compound  space group  functional  result
orthorhombic Au1 S1 Sc2  Cmcm  DFT-r2SCAN  free-carrier plasma frequency 3.60 eV; r.m.s. Fermi speed 4.32 ×10⁵ m/s; bulk resistivity × electron mean free path 17.5 ×10⁻¹⁶ Ω m²; smallest principal plasma frequency 1.85 eV; max. plasma freq. 4.52 eV; figure of merit ρλ along the optimal transport axis 11.3 ×10⁻¹⁶ Ω m²
hexagonal Ce6 In5 Pd12  P63/mcm  DFT-r2SCAN  electronic density of states at the Fermi level N(EF) 0.78 per eV per atom
Y2IrPd3Ge4  P-4m2  DFT-r2SCAN  interband imaginary permittivity ε″ at 3 eV 9.3; interband imaginary permittivity ε″ at 5 eV 7.8
cubic Hf4 Ir7 Si6  Im-3m  DFT-r2SCAN  interband imaginary permittivity ε″ at 0.5 eV 0.15; interband imaginary permittivity ε″ at 0.75 eV 0.22; interband imaginary permittivity ε″ at 1 eV 0.90; interband imaginary permittivity ε″ at 1.25 eV 2.8; interband imaginary permittivity ε″ at 1.5 eV 11; interband imaginary permittivity ε″ at 2 eV 13
monoclinic Al2 As1 H3 O7  C2/m  DFT-r2SCAN  formation energy from the elements -2.03 eV per atom
tetragonal Cl10 Cs4 Mg3  I4/mmm  r2SCAN+rVV10  formation energy from the elements -2.34 eV per atom
KCdAuS2  P2/c  r2SCAN+rVV10  hole effective mass mh* at 5° from the (100) normal 0.69 m0; hole effective mass along [010] 1.0 m0; effective mass of holes at 5° to the c-axis 1.8 m0
RhIrBi6  P-1  r2SCAN+rVV10  formation energy from the elements -0.01 eV per atom
trigonal Ag1 Al1 Zn1  P3m1  DFT-r2SCAN  cell volume per atom 15.8 Å3/atom
monoclinic Cl6 Cr1 Rb1 Tl2  P21/c  r2SCAN+U+rVV10  site-projected magnetic moment of Cr 2.74 μ_B
monoclinic Cl1 K1 Se2 U1  P21/m  r2SCAN+rVV10  theoretical electronic band gap 0.00 eV
orthorhombic Cu2 Ga3 Mg1  Immm  DFT-r2SCAN  avg. Bader charge (Mg) 1.60 e; avg. Bader charge (Cu) -0.70 e; avg. Bader charge (Ga) -0.07 e
monoclinic N1 S2 Se3 Y6  C2/m  DFT-r2SCAN  bare conduction-electron plasma energy Ep 3.25 eV; smallest principal value of unscreened ħω_p 2.34 eV; lowest-energy plasmon 16.82 eV; localised surface plasmon Q factor (−ε1/ε2) for 633 nm light 0.56; solar absorptance of an opaque sample 47 %; light transmittance τv of a 10 nm layer 58 %
rhombohedral Al1 Pt6 Zn8  R-3  DFT-r2SCAN  free-carrier plasma frequency 5.69 eV; r.m.s. Fermi speed 7.56 ×10⁵ m/s; bulk resistivity × electron mean free path 12.1 ×10⁻¹⁶ Ω m²; smallest principal plasma frequency 5.56 eV; max. plasma freq. 5.76 eV; figure of merit ρλ along the optimal transport axis 12.0 ×10⁻¹⁶ Ω m²
Y6AgAl2  Immm  DFT-r2SCAN  shortest Al–Al bond length 2.56 Å; dNN(Y–Al) 2.94 Å; dNN(Y–Ag) 3.17 Å
LaNbNi2Sn2  Pmn21  DFT-r2SCAN  average QTAIM atomic volume of La 22.3 Å³; average QTAIM atomic volume of Nb 16.6 Å³; average QTAIM atomic volume of Ni 17.2 Å³; average QTAIM atomic volume of Sn 26.1 Å³
orthorhombic Ba1 Ce2 Mn1 N4  Cmcm  DFT-r2SCAN  average QTAIM atomic volume of Ba 24.7 Å³; average QTAIM atomic volume of Ce 17.1 Å³; average QTAIM atomic volume of Mn 10.4 Å³; average QTAIM atomic volume of N 15.5 Å³
tetragonal Fr1 Gd1 Se4  P4/nbm  r2SCAN+rVV10  cell volume per atom 30.2 Å3/atom
cubic In1 Mg3 Se4  P-43m  r2SCAN+rVV10  wavelength of the reflectance dip 660 nm; R at the reflectance dip 11 %
SrCaNiGa  R3m  r2SCAN+rVV10  incompressibility 28 GPa
monoclinic I4 In1 Y1  C2/m  r2SCAN+rVV10 shifted to the HSE06 gap  refractive index n for 589 nm light polarised nearly normal to the b–c plane 2.28; RI at 589 nm (along b) 2.35; refractive index at 7° from [001] at a wavelength of 589 nm 2.60
orthorhombic Al1 Ga1 Sc1  Pnma  DFT-r2SCAN  electronic density of states at the Fermi level N(EF) 0.63 per eV per atom
cubic Ga1 Mo6 Si1  Pm-3  DFT-r2SCAN  11 component of the elastic stiffness tensor in Voigt notation 481 GPa; 12 component of the elastic stiffness tensor in Voigt notation 140 GPa; 44 component of the elastic stiffness tensor in Voigt notation 118 GPa
rhombohedral Ni1 Te1 Zn1  R3m  r2SCAN+rVV10  density of states at the Fermi energy including spin-orbit interaction 0.53 per eV per atom
orthorhombic B4 Co5 Sc2  Fmmm  DFT-r2SCAN  bare conduction-electron plasma energy Ep 2.97 eV; smallest principal value of unscreened ħω_p 2.47 eV; lowest-energy plasmon 16.50 eV; localised surface plasmon Q factor (−ε1/ε2) for 633 nm light 0.12; solar absorptance of an opaque sample 44 %; light transmittance τv of a 10 nm layer 30 %
orthorhombic Al4 Co1 Pt1 Y2  Amm2  DFT-r2SCAN  cell volume per atom 18.5 Å3/atom
Al2SbAs  I-42d  r2SCAN+rVV10  incompressibility 66 GPa
Na2MnSe2  Ibam  r2SCAN+rVV10  net magnetic moment μ 0.00 μ_B/atom
tetragonal As1 Cd1 Cs1  P4/nmm  r2SCAN+rVV10 shifted to the HSE06 gap  no(589 nm) 3.44; refractive index along the c axis at 589 nm 3.29
hexagonal Bi5 Hf1 Y3  P63/mcm  r2SCAN+rVV10  avg. Bader charge (Y) 1.62 e; avg. Bader charge (Hf) 1.22 e; avg. Bader charge (Bi) -1.22 e
tetragonal Mo2 Rh1 Ti2  I4/mmm  DFT-r2SCAN  Ti 3d contribution to N(EF) in states per eV per Ti atom 0.38; Mo 4d contribution to N(EF) in states per eV per Mo atom 0.20; Rh 4d contribution to N(EF) in states per eV per Rh atom 0.44
hexagonal Cr1 S6 V3  P6322  DFT-r2SCAN  electronic density of states at the Fermi level N(EF) 0.077 per eV per atom